Q: What does r²SCAN give for the (111) surface of half-Heusler ScNiSb (F-43m) (ending in Sc over Ni)?
A: The E_vac − E_F is 3.35 eV.

Q: What does r²SCAN give for the (100) face of RuLaBN (P4/nmm) (RuLaBN termination above RuLaBN)?
A: The E_vac − E_F is 3.13 eV.

Task: estimate the r²SCAN result for the (100) face of ZnMn3C (Pm-3m) (Mn2C termination above MnZn).
Answer: E_vac − E_F 4.23 eV

Q: What does r²SCAN give for the (10-11) face of IrRuSr2O6 (R-3) (a half layer of Ru termination above O)?
A: The E_vac − E_F is 3.82 eV.

Task: estimate the r²SCAN result for the (010) face of Sm2Li2Ge3 (Cmcm) (a half layer of Sm termination above 2 Li).
Answer: E_vac − E_F 2.79 eV

Q: What does r²SCAN give for the (110) face of V5MnO12 (C2) (O termination above MnO)?
A: The E_vac − E_F is 4.75 eV.

Q: What does r²SCAN give for the (010) face of AlScGe (Cmcm) (a half layer of Al termination above Ge)?
A: The E_vac − E_F is 4.23 eV.

Task: estimate the r²SCAN result for the (103) surface of CaCu2Si2 (I4/mmm) (ending in Cu over Si).
Answer: E_vac − E_F 3.90 eV

Task: estimate the r²SCAN result for the (001) face of Al13Ru4 (C2/m) (a half layer of Al termination above 4 Al).
Answer: E_vac − E_F 4.11 eV

Task: estimate the r²SCAN result for the (110) face of Pt5Mn (C2/m) (Pt termination above Pt, Pt, Pt and Pt).
Answer: E_vac − E_F 5.31 eV

Q: What does r²SCAN give for the (101) face of Al8Mn4Zr (I4/mmm) (Al termination above Al and Mn2Al2)?
A: The E_vac − E_F is 4.26 eV.

Task: estimate the r²SCAN result for the (111) face of Zn2Ag2F7 (Fd-3m) (3 F termination above AgZn3).
Answer: E_vac − E_F 6.63 eV

Task: estimate the r²SCAN result for the (11-20) face of SnRhTm (P-62m) (Tm termination above 3 Rh).
Answer: E_vac − E_F 3.66 eV

Task: estimate the r²SCAN result for the (001) face of CrPdTeO6 (P42nm) (a half layer of TeO2 termination above 2 O).
Answer: E_vac − E_F 5.32 eV

Q: What does r²SCAN give for the (112) surface of Ca2Ni4ZnP3 (P-4m2) (ending in NiP over Ca2Ni2ZnP)?
A: The E_vac − E_F is 3.82 eV.

Task: estimate the r²SCAN result for the (111) surface of V3Sn (Pm-3n) (ending in 3 V over Sn).
Answer: E_vac − E_F 3.86 eV

Q: What does r²SCAN give for the (001) face of Ru2CaGeP (I4mm) (P termination above 2 Ru)?
A: The E_vac − E_F is 5.44 eV.

Q: What does r2SCAN+rVV10 give for the (01-12) surface of Y8SiTe4Se3 (R-3m) (ending in 2 Y over Te2Se2)?
A: The E_vac − E_F is 2.65 eV.

Task: estimate the r²SCAN result for the (101) surface of Sr2Bi2Ti2OF2 (I4/mmm) (ending in TiO over Bi).
Answer: E_vac − E_F 3.36 eV

Task: estimate the r²SCAN result for the (110) face of V4C3 (Cmmm) (2 V termination above 2 C).
Answer: E_vac − E_F 4.69 eV

Q: What does r²SCAN give for the (110) face of Pt2Y5Sb (I4/mcm) (Y2Sb2 termination above 2 Y)?
A: The E_vac − E_F is 3.12 eV.

Task: estimate the r²SCAN result for the (0001) face of CrPdO2 (R-3m) (Pd termination above O).
Answer: E_vac − E_F 4.62 eV

Q: What does r²SCAN give for the (110) face of Sn7Mn8La21C12 (Fm-3m) (2 Sn termination above 2 La and 5 La)?
A: The E_vac − E_F is 3.09 eV.

Q: What does r²SCAN give for the (100) surface of B2 RhAl (Pm-3m) (ending in half a plane of Al over Rh)?
A: The E_vac − E_F is 4.22 eV.

Task: estimate the r²SCAN result for the (101) face of Al8Cr4Ce (I4/mmm) (a half layer of Al termination above Al and Cr2Al2).
Answer: E_vac − E_F 4.39 eV

Q: What does r²SCAN give for the (0001) face of Cu6Ge (R-3m) (Cu termination above Cu and Cu)?
A: The E_vac − E_F is 4.33 eV.

Task: estimate the r²SCAN result for the (131) surface of MgZr3PdPt2Al2 (Amm2) (ending in 2 Pt over 2 Zr).
Answer: E_vac − E_F 4.17 eV

Q: What does r²SCAN give for the (001) face of CuZrSc2 (P4/mmm) (Sc termination above Cu)?
A: The E_vac − E_F is 3.67 eV.

Q: What does r²SCAN give for the (111) face of In3Ru (P42/mnm) (2 In termination above Ru)?
A: The E_vac − E_F is 4.21 eV.

Q: What does r²SCAN give for the (110) face of pyrochlore Ir2La2O7 (2 O termination above LaIr)?
A: The E_vac − E_F is 3.74 eV.

Q: What does r²SCAN give for the (100) face of iron tetraboride (Pnnm) (Fe termination above B)?
A: The E_vac − E_F is 4.11 eV.

Task: estimate the r²SCAN result for the (10-11) face of ZnCo4Si3 (R3) (CoZn termination above Si).
Answer: E_vac − E_F 4.28 eV